Relaxed structures from a DFT study of Mn substituting for Al at the coincidence interface of RuAl(110) with Si-terminated 3C-SiC(111)

They can include metastable forms and reference structures, such as a clean host or a free molecule. Learned potentials proposed many of the starting structures, and made any amorphous part.

A slab (Al78C80Ru78Si80, net moment 15.6 μB), relaxed in r2SCAN with the first 66 atoms held:
316
Lattice="-8.9482 8.4365 0 -5.9655 -12.6547 0 0 0 33.66" pbc="T T F"
Si -3.815 -3.89 14.043
Si -0.074 -0.059 14.043
Si -10.503 2.496 14.022
Si -5.266 -9.761 14.102
Si -7.514 -7.659 14.121
Si -4.511 -6.818 14.068
Si -9.771 -5.572 14.098
Si -6.78 -4.674 14.054
Si -11.979 -3.455 14.092
Si -9.026 -2.583 14.075
Si -6.049 -1.751 14.074
Si -3.044 -0.958 14.117
Si -11.249 -0.466 14.066
Si -8.294 0.38 14.081
Si -5.274 1.254 14.079
Si -2.324 2.077 14.072
Si -7.533 3.327 14.097
Si -4.565 4.195 14.066
Si -9.776 5.385 14.07
Si -6.815 6.277 14.053
C -4.013 -8.504 14.644
C -8.513 -4.281 14.636
C -10.741 -2.169 14.622
C -6.298 4.601 14.642
C -7.003 -9.369 14.675
C -9.242 -7.257 14.709
C -3.277 -5.556 14.661
C -11.516 -5.171 14.701
C -5.529 -3.414 14.697
C -2.553 -2.676 14.686
C -7.768 -1.312 14.749
C -4.812 -0.457 14.726
C -10.011 0.809 14.672
C -7.01 1.588 14.706
C -4.04 2.533 14.726
C -9.258 3.713 14.658
C -8.579 6.692 14.696
C -6.235 -6.357 14.803
C -13.73 -3.068 14.751
C -1.851 0.371 14.761
Ru -6.372 -0.106 16.366
Ru -6.387 -4.475 16.504
Ru -9.369 -4.341 16.546
Ru -3.488 -0.151 16.487
Ru -0.463 -0.213 16.475
Ru -9.481 -8.559 16.567
Ru -6.478 -8.619 16.611
Ru -12.351 -4.353 16.628
Ru -3.326 -4.41 16.563
Ru -9.439 -0.077 16.608
Al -11.008 1.851 16.601
Al -7.975 -6.51 16.724
Al -10.937 -6.439 16.668
Al -4.968 -2.362 16.663
Al -13.923 -2.304 16.742
Al -2.023 -2.256 16.685
Al -10.909 -2.214 16.676
Al -7.884 -2.237 16.7
Ru -12.575 -0.149 16.739
Al -7.847 1.945 16.654
Al -4.851 2.019 16.721
Ru -6.439 4.141 16.685
Al -7.944 6.161 16.658
Al -7.885 -10.7 16.758
Al -4.991 -6.472 16.762
Ru -9.381 3.953 16.754
Si -5.339 -9.698 6.505
Si -7.563 -7.614 6.516
Si -4.584 -6.766 6.507
Si -9.772 -5.516 6.517
Si -6.808 -4.664 6.516
Si -3.834 -3.818 6.505
Si -9.021 -2.558 6.513
Si -6.063 -1.708 6.511
Si -3.092 -0.867 6.513
Si -11.297 -0.418 6.505
Si -0.132 -0.043 6.511
Si -8.303 0.399 6.507
Si -5.321 1.244 6.513
Si -2.345 2.086 6.516
Si -10.546 2.509 6.502
Si -7.563 3.347 6.508
Si -4.578 4.192 6.516
Si -9.808 5.454 6.508
Si -6.838 6.282 6.512
Si -12.039 -3.396 6.849
C -7.061 -9.309 7.135
C -4.078 -8.465 7.126
C -9.296 -7.203 7.139
C -6.314 -6.359 7.133
C -3.33 -5.513 7.117
C -11.532 -5.1 7.099
C -8.545 -4.248 7.138
C -5.564 -3.402 7.128
C -13.78 -2.98 7.09
C -2.586 -2.559 7.127
C -10.779 -2.133 7.092
C -7.797 -1.292 7.132
C -4.819 -0.448 7.133
C -1.842 0.393 7.137
C -10.039 0.814 7.122
C -7.056 1.657 7.125
C -4.073 2.503 7.138
C -9.296 3.764 7.121
C -6.312 4.608 7.13
C -8.556 6.716 7.133
Si -7.054 -9.308 9.035
Si -4.073 -8.467 9.031
Si -9.286 -7.206 9.04
Si -6.306 -6.364 9.034
Si -3.326 -5.519 9.017
Si -8.535 -4.254 9.043
Si -5.557 -3.409 9.027
Si -2.584 -2.568 9.027
Si -7.787 -1.298 9.031
Si -4.814 -0.454 9.033
Si -1.84 0.384 9.036
Si -10.036 0.813 9.023
Si -7.051 1.653 9.026
Si -4.067 2.498 9.039
Si -9.293 3.756 9.022
Si -6.313 4.599 9.03
Si -8.556 6.705 9.037
Si -11.527 -5.102 9.064
Si -13.775 -2.983 9.058
Si -10.773 -2.138 9.061
C -6.554 -11.006 9.648
C -11.027 -6.79 9.648
C -5.057 -5.105 9.64
C -13.269 -4.681 9.646
C -2.077 -4.261 9.637
C -12.514 -1.731 9.645
C -9.524 -0.883 9.638
C -11.771 1.224 9.636
C -8.784 2.065 9.641
C -5.802 2.912 9.648
C -8.044 5.014 9.648
C -8.781 -8.896 9.663
C -5.802 -8.059 9.658
C -8.041 -5.948 9.661
C -10.275 -3.838 9.659
C -7.288 -2.992 9.653
C -4.313 -2.146 9.653
C -1.337 -1.307 9.658
C -6.544 -0.036 9.657
C -3.565 0.803 9.663
Si -5.049 -5.112 11.534
Si -2.075 -4.268 11.533
Si -9.524 -0.886 11.546
Si -11.764 1.212 11.536
Si -8.777 2.057 11.541
Si -5.798 2.916 11.547
Si -6.544 -11.004 11.555
Si -8.778 -8.89 11.566
Si -5.79 -8.066 11.566
Si -11.028 -6.794 11.555
Si -8.032 -5.955 11.563
Si -13.264 -4.685 11.552
Si -10.27 -3.843 11.575
Si -7.284 -2.996 11.551
Si -4.31 -2.156 11.552
Si -12.502 -1.735 11.561
Si -1.335 -1.32 11.558
Si -6.543 -0.034 11.558
Si -3.561 0.8 11.564
Si -8.044 5.001 11.55
C -3.81 -3.849 12.146
C -11.251 -0.474 12.145
C -10.515 2.471 12.134
C -5.283 -9.77 12.176
C -7.514 -7.635 12.196
C -4.548 -6.798 12.164
C -9.773 -5.544 12.182
C -6.777 -4.696 12.16
C -12.014 -3.437 12.172
C -9.008 -2.576 12.166
C -6.039 -1.73 12.176
C -3.068 -0.897 12.2
C -0.092 -0.046 12.16
C -8.276 0.366 12.166
C -5.286 1.23 12.178
C -2.311 2.06 12.175
C -7.527 3.307 12.17
C -4.55 4.177 12.154
C -9.775 5.424 12.16
C -6.808 6.278 12.154
Ru -6.447 -10.725 18.744
Al -7.957 -8.586 18.705
Ru -12.399 -6.481 18.741
Ru -3.459 -6.508 18.741
Ru -9.441 -6.447 18.728
Al -13.895 -4.38 18.742
Al -7.914 -4.362 18.678
Al -4.936 -4.381 18.678
Ru -9.408 -2.263 18.696
Ru -6.423 -2.26 18.671
Ru -12.41 -2.238 18.726
Ru -3.474 -2.241 18.698
Al -10.872 -0.159 18.744
Al -4.962 -0.156 18.696
Al -1.944 -0.176 18.728
Al -7.914 -0.149 18.704
Ru -3.437 1.924 18.742
Ru -9.437 1.996 18.669
Ru -6.419 1.95 18.695
Al -4.901 4.066 18.748
Ru -9.422 6.145 18.678
Al -5.022 -8.597 18.825
Ru -6.464 -6.48 18.766
Al -10.94 -4.348 18.76
Al -10.987 4.075 18.791
Al -7.886 4.069 18.831
Ru -9.41 -8.595 20.84
Al -10.912 -6.479 20.849
Ru -9.415 -4.363 20.834
Ru -6.439 -4.366 20.813
Ru -3.485 -4.375 20.842
Al -13.9 -2.265 20.849
Al -10.907 -2.259 20.83
Al -7.923 -2.258 20.816
Al -4.956 -2.26 20.826
Al -1.97 -2.272 20.822
Ru -6.439 -0.154 20.814
Ru -3.459 -0.166 20.834
Ru -0.471 -0.171 20.834
Ru -9.411 -0.145 20.825
Al -4.944 1.947 20.841
Al -10.907 1.956 20.832
Al -7.936 1.958 20.815
Ru -9.432 4.061 20.849
Al -7.931 6.16 20.834
Al -7.93 -10.721 20.86
Ru -6.474 -8.6 20.869
Al -7.95 -6.474 20.853
Al -4.954 -6.491 20.856
Ru -12.411 -4.377 20.852
Ru -12.401 -0.152 20.855
Ru -6.416 4.055 20.859
Al -10.908 -4.374 22.946
Al -7.927 -4.374 22.94
Al -4.962 -4.379 22.948
Ru -9.419 -2.264 22.947
Ru -6.443 -2.265 22.948
Ru -3.461 -2.271 22.948
Al -10.907 -0.157 22.942
Al -7.928 -0.156 22.937
Al -4.952 -0.16 22.939
Al -1.968 -0.163 22.944
Al -10.921 4.058 22.945
Al -7.93 4.06 22.945
Ru -6.439 -10.708 22.965
Al -7.943 -8.597 22.972
Al -4.953 -8.595 22.952
Ru -12.406 -6.485 22.959
Ru -9.425 -6.482 22.964
Ru -6.446 -6.487 22.961
Ru -3.456 -6.485 22.958
Al -13.902 -4.38 22.953
Ru -12.403 -2.267 22.955
Ru -3.46 1.947 22.96
Ru -9.42 1.952 22.95
Ru -6.441 1.95 22.951
Al -4.938 4.061 22.957
Ru -9.427 6.165 22.951
Ru -12.404 -4.377 25.044
Ru -9.42 -4.377 25.044
Ru -6.442 -4.377 25.046
Ru -3.458 -4.378 25.042
Ru -12.405 -0.159 25.044
Ru -9.422 -0.161 25.039
Ru -6.441 -0.161 25.041
Ru -3.461 -0.162 25.043
Ru -0.478 -0.161 25.046
Ru -9.423 4.058 25.043
Ru -6.442 4.059 25.046
Al -7.934 -10.706 25.064
Ru -9.427 -8.597 25.058
Ru -6.44 -8.598 25.054
Al -10.915 -6.487 25.065
Al -7.933 -6.488 25.066
Al -4.952 -6.487 25.06
Al -13.896 -2.27 25.063
Al -10.911 -2.269 25.056
Al -7.931 -2.269 25.054
Al -4.951 -2.271 25.053
Al -1.969 -2.269 25.055
Al -10.912 1.95 25.057
Al -7.93 1.948 25.055
Al -4.952 1.948 25.059
Al -7.934 6.169 25.059
Al -7.931 -8.597 27.139
Al -4.946 -8.597 27.133
Al -13.897 -4.378 27.128
Al -10.914 -4.38 27.128
Al -7.932 -4.381 27.132
Al -4.948 -4.38 27.128
Al -10.911 -0.162 27.126
Al -7.933 -0.163 27.125
Al -4.952 -0.161 27.128
Al -1.969 -0.16 27.129
Ru -9.422 1.949 27.149
Al -10.915 4.058 27.126
Al -7.934 4.058 27.128
Al -4.954 4.056 27.136
Ru -6.439 -10.705 27.158
Ru -12.409 -6.489 27.155
Ru -9.425 -6.489 27.16
Ru -6.439 -6.487 27.159
Ru -3.455 -6.49 27.151
Ru -12.403 -2.271 27.153
Ru -9.421 -2.272 27.152
Ru -6.441 -2.272 27.152
Ru -3.46 -2.27 27.151
Ru -6.444 1.944 27.153
Ru -3.459 1.947 27.158
Ru -9.426 6.168 27.151

A slab (Al77C80MnRu78Si80, net moment 18.2 μB), relaxed in r2SCAN with the first 66 atoms held:
316
Lattice="-8.9482 8.4365 0 -5.9655 -12.6547 0 0 0 33.66" pbc="T T F"
Si -3.815 -3.89 14.043
Si -0.074 -0.059 14.044
Si -10.504 2.497 14.022
Si -5.266 -9.76 14.102
Si -7.515 -7.658 14.121
Si -4.512 -6.818 14.068
Si -9.772 -5.571 14.098
Si -6.78 -4.674 14.054
Si -11.979 -3.455 14.092
Si -9.026 -2.583 14.074
Si -6.049 -1.75 14.074
Si -3.044 -0.958 14.117
Si -11.249 -0.465 14.066
Si -8.294 0.38 14.081
Si -5.274 1.254 14.079
Si -2.323 2.077 14.072
Si -7.533 3.328 14.097
Si -4.564 4.195 14.066
Si -9.776 5.386 14.07
Si -6.815 6.277 14.053
C -4.012 -8.504 14.644
C -8.513 -4.281 14.636
C -10.742 -2.168 14.622
C -6.299 4.602 14.642
C -7.003 -9.369 14.675
C -9.242 -7.257 14.709
C -3.278 -5.556 14.661
C -11.516 -5.171 14.701
C -5.529 -3.414 14.696
C -2.553 -2.675 14.686
C -7.768 -1.312 14.749
C -4.812 -0.457 14.726
C -10.011 0.809 14.672
C -7.011 1.589 14.706
C -4.04 2.533 14.726
C -9.258 3.713 14.658
C -8.579 6.693 14.696
C -6.235 -6.356 14.803
C -13.73 -3.068 14.751
C -1.851 0.372 14.762
Ru -6.372 -0.106 16.366
Ru -6.388 -4.475 16.504
Ru -9.369 -4.341 16.546
Ru -3.488 -0.151 16.487
Ru -0.463 -0.214 16.475
Ru -9.481 -8.559 16.567
Ru -6.478 -8.618 16.611
Ru -12.351 -4.352 16.628
Ru -3.326 -4.41 16.563
Ru -9.439 -0.077 16.608
Al -11.008 1.851 16.601
Al -7.975 -6.51 16.725
Al -10.937 -6.439 16.668
Al -4.968 -2.362 16.663
Al -13.923 -2.303 16.742
Al -2.024 -2.256 16.685
Al -10.909 -2.214 16.676
Al -7.884 -2.237 16.699
Ru -12.575 -0.149 16.739
Al -7.847 1.945 16.654
Al -4.851 2.02 16.721
Ru -6.439 4.141 16.685
Al -7.944 6.161 16.658
Al -7.885 -10.7 16.758
Al -4.991 -6.472 16.762
Ru -9.382 3.953 16.754
Si -5.339 -9.698 6.505
Si -7.563 -7.614 6.516
Si -4.584 -6.766 6.508
Si -9.772 -5.516 6.517
Si -6.808 -4.664 6.516
Si -3.834 -3.817 6.506
Si -9.021 -2.558 6.513
Si -6.063 -1.708 6.511
Si -3.092 -0.867 6.513
Si -11.297 -0.417 6.505
Si -0.132 -0.043 6.511
Si -8.303 0.399 6.507
Si -5.321 1.244 6.513
Si -2.345 2.087 6.516
Si -10.546 2.509 6.502
Si -7.563 3.347 6.508
Si -4.578 4.192 6.517
Si -9.808 5.454 6.509
Si -6.838 6.282 6.512
Si -12.038 -3.395 6.849
C -7.061 -9.309 7.135
C -4.078 -8.465 7.126
C -9.296 -7.202 7.14
C -6.314 -6.358 7.133
C -3.33 -5.513 7.117
C -11.532 -5.1 7.099
C -8.545 -4.248 7.138
C -5.564 -3.402 7.128
C -13.78 -2.98 7.09
C -2.586 -2.559 7.128
C -10.779 -2.133 7.093
C -7.797 -1.292 7.132
C -4.819 -0.448 7.133
C -1.842 0.394 7.137
C -10.039 0.814 7.122
C -7.056 1.657 7.125
C -4.073 2.503 7.138
C -9.296 3.764 7.121
C -6.313 4.609 7.131
C -8.556 6.716 7.134
Si -7.054 -9.308 9.035
Si -4.073 -8.467 9.031
Si -9.286 -7.206 9.04
Si -6.306 -6.364 9.035
Si -3.326 -5.519 9.017
Si -8.535 -4.254 9.043
Si -5.557 -3.408 9.028
Si -2.583 -2.567 9.027
Si -7.787 -1.298 9.031
Si -4.814 -0.454 9.033
Si -1.84 0.385 9.036
Si -10.036 0.813 9.023
Si -7.051 1.653 9.026
Si -4.067 2.498 9.039
Si -9.293 3.756 9.022
Si -6.313 4.6 9.03
Si -8.556 6.705 9.037
Si -11.527 -5.102 9.064
Si -13.775 -2.983 9.058
Si -10.773 -2.138 9.061
C -6.554 -11.006 9.648
C -11.027 -6.79 9.648
C -5.057 -5.104 9.64
C -13.269 -4.681 9.646
C -2.077 -4.261 9.637
C -12.514 -1.731 9.645
C -9.524 -0.883 9.638
C -11.771 1.224 9.636
C -8.784 2.065 9.641
C -5.802 2.912 9.648
C -8.044 5.014 9.648
C -8.781 -8.896 9.663
C -5.802 -8.059 9.659
C -8.041 -5.947 9.661
C -10.275 -3.838 9.659
C -7.288 -2.992 9.653
C -4.312 -2.146 9.653
C -1.337 -1.307 9.658
C -6.544 -0.036 9.657
C -3.565 0.803 9.663
Si -5.049 -5.112 11.534
Si -2.075 -4.268 11.533
Si -9.524 -0.886 11.546
Si -11.764 1.212 11.536
Si -8.776 2.057 11.541
Si -5.797 2.916 11.547
Si -6.544 -11.003 11.555
Si -8.778 -8.89 11.567
Si -5.79 -8.066 11.566
Si -11.028 -6.793 11.555
Si -8.032 -5.955 11.563
Si -13.264 -4.684 11.552
Si -10.27 -3.843 11.575
Si -7.284 -2.996 11.551
Si -4.31 -2.155 11.552
Si -12.502 -1.735 11.56
Si -1.335 -1.32 11.558
Si -6.542 -0.034 11.558
Si -3.561 0.801 11.564
Si -8.044 5.002 11.55
C -3.81 -3.849 12.146
C -11.251 -0.473 12.144
C -10.515 2.471 12.134
C -5.283 -9.769 12.176
C -7.514 -7.635 12.196
C -4.548 -6.798 12.164
C -9.773 -5.544 12.182
C -6.776 -4.695 12.16
C -12.014 -3.436 12.172
C -9.008 -2.576 12.165
C -6.039 -1.73 12.176
C -3.068 -0.897 12.2
C -0.092 -0.046 12.161
C -8.276 0.367 12.166
C -5.286 1.23 12.178
C -2.311 2.06 12.175
C -7.527 3.307 12.17
C -4.55 4.178 12.154
C -9.775 5.424 12.16
C -6.808 6.278 12.154
Ru -6.447 -10.721 18.745
Al -7.958 -8.584 18.708
Ru -12.401 -6.478 18.738
Ru -3.457 -6.506 18.738
Ru -9.441 -6.445 18.727
Al -13.895 -4.377 18.743
Al -7.914 -4.36 18.681
Al -4.936 -4.379 18.68
Ru -9.409 -2.263 18.696
Ru -6.422 -2.26 18.672
Ru -12.41 -2.236 18.727
Ru -3.474 -2.239 18.698
Al -10.872 -0.157 18.746
Al -4.962 -0.154 18.696
Al -1.944 -0.172 18.73
Al -7.914 -0.149 18.705
Ru -3.438 1.928 18.743
Ru -9.436 1.997 18.669
Ru -6.419 1.952 18.695
Al -4.901 4.068 18.749
Ru -9.423 6.148 18.678
Al -5.021 -8.595 18.826
Ru -6.464 -6.478 18.764
Al -10.94 -4.347 18.761
Al -10.987 4.078 18.791
Al -7.886 4.071 18.83
Ru -9.411 -8.584 20.844
Al -10.918 -6.474 20.84
Al -7.95 -6.468 20.85
Al -4.948 -6.486 20.847
Ru -9.417 -4.363 20.839
Ru -6.439 -4.367 20.818
Ru -3.485 -4.37 20.842
Al -13.903 -2.258 20.849
Al -10.905 -2.255 20.83
Al -7.924 -2.256 20.816
Al -4.958 -2.257 20.826
Al -1.969 -2.266 20.822
Ru -6.439 -0.15 20.814
Ru -3.46 -0.16 20.835
Ru -0.471 -0.164 20.835
Ru -9.411 -0.142 20.826
Al -10.908 1.959 20.833
Al -7.936 1.963 20.815
Al -4.942 1.954 20.842
Ru -9.432 4.066 20.848
Al -7.931 6.166 20.834
Al -7.93 -10.714 20.861
Ru -6.473 -8.589 20.873
Ru -12.411 -4.371 20.853
Ru -12.401 -0.148 20.855
Ru -6.417 4.06 20.858
Al -10.905 -4.369 22.948
Al -7.927 -4.369 22.946
Al -4.965 -4.374 22.95
Ru -3.461 -2.265 22.946
Al -7.928 -0.152 22.936
Al -4.952 -0.153 22.939
Al -1.968 -0.153 22.943
Al -10.909 -0.15 22.941
Ru -6.442 1.957 22.948
Al -10.922 4.063 22.944
Al -7.929 4.067 22.944
Ru -6.437 -10.698 22.969
Al -7.943 -8.591 22.976
Al -4.955 -8.587 22.953
Ru -12.399 -6.478 22.959
Ru -9.413 -6.476 22.97
Ru -6.459 -6.481 22.967
Ru -3.463 -6.479 22.958
Al -13.901 -4.374 22.952
Ru -12.403 -2.261 22.951
Ru -9.421 -2.262 22.951
Ru -6.441 -2.263 22.95
Ru -9.421 1.958 22.95
Ru -3.462 1.957 22.963
Al -4.936 4.069 22.959
Ru -9.427 6.171 22.951
Ru -12.396 -4.373 25.041
Ru -3.464 -4.368 25.038
Al -7.933 -2.259 25.047
Al -4.939 -2.251 25.05
Ru -9.423 -0.152 25.037
Ru -6.442 -0.156 25.039
Ru -3.46 -0.151 25.041
Ru -0.478 -0.154 25.044
Ru -12.413 -0.146 25.041
Ru -9.423 4.066 25.04
Ru -6.437 4.065 25.042
Al -7.932 -10.699 25.057
Ru -9.418 -8.584 25.066
Ru -6.448 -8.584 25.062
Al -10.912 -6.481 25.066
Mn -7.933 -6.479 25.087
Al -4.955 -6.476 25.061
Ru -9.412 -4.374 25.054
Ru -6.451 -4.373 25.055
Al -13.882 -2.273 25.061
Al -1.97 -2.261 25.054
Al -10.925 -2.249 25.054
Al -4.964 1.945 25.055
Al -10.909 1.96 25.056
Al -7.931 1.956 25.055
Al -7.937 6.174 25.058
Ru -6.445 -10.682 27.143
Al -4.936 -8.586 27.138
Ru -12.418 -6.478 27.149
Ru -3.446 -6.482 27.145
Al -13.901 -4.364 27.126
Al -10.925 -4.374 27.134
Al -7.931 -4.392 27.148
Al -4.935 -4.376 27.131
Ru -9.416 -2.277 27.137
Ru -6.442 -2.276 27.137
Al -10.908 -0.158 27.123
Al -7.933 -0.161 27.119
Al -4.952 -0.152 27.125
Al -1.969 -0.145 27.124
Ru -9.419 1.956 27.149
Ru -3.458 1.969 27.143
Al -10.914 4.066 27.121
Al -7.935 4.069 27.123
Al -4.967 4.07 27.137
Al -7.933 -8.568 27.153
Ru -9.432 -6.479 27.156
Ru -6.433 -6.478 27.155
Ru -12.403 -2.261 27.157
Ru -3.461 -2.259 27.152
Ru -6.444 1.952 27.153
Ru -9.43 6.179 27.151
